{"compound": "cubic InBr", "space_group": "Fm-3m", "experimental value": "InBr (orthorhombic, Cmcm): density 4.96 g/cm³ (298 K)", "method": "r²SCAN", "ρ_calc [g/cc]": 4.44, "cohesive energy of the solid [eV per atom]": 2.58}
{"compound": "V5O4(PO4)2", "space_group": "P-1", "method": "r²SCAN", "ρ_calc [g/cc]": 4.34, "decomposition energy (negative if stable) [meV/atom]": 27, "cohesive energy of the solid [eV per atom]": 5.93}
{"compound": "D8m Mo5Si3", "experimental value": "density 8.1 g/cm³ (tetragonal)", "method": "GGA-PBE", "ρ_calc [g/cc]": 8.12, "decomposition energy (negative if stable) [meV/atom]": -28, "cohesive energy of the solid [eV per atom]": 6.05, "DOS(EF) [per eV per atom]": 0.55}
{"compound": "LuTiTaB6", "space_group": "P-6m2", "method": "r²SCAN", "ρ_calc [g/cc]": 9.17, "cohesive energy of the solid [eV per atom]": 6.93, "DOS(EF) [per eV per atom]": 0.10}